First-principles data

Compound & Symmetry & Case & Method & Remark & Result \\
\hline
double perovskite cesium sodium yttrium chloride & - & - & r²SCAN+rVV10 & - & shear modulus 14 GPa; Young's modulus E 36 GPa \\
Mg$_{2}$Ge$_{3}$O$_{8}$ & P6$_{3}$mc & - & r²SCAN & - & V/N 10.3 Å³ per atom \\
Li$_{2}$CaGeO$_{4}$ (lithium calcium germanate) & I$\bar{4}$2m & (001) face & r²SCAN & may be polar & specific surface energy 2.12 J/m^2 \\
Ca2P2S6 & P21/c & - & r²SCAN+rVV10 & - & V/N 21.7 Å³ per atom \\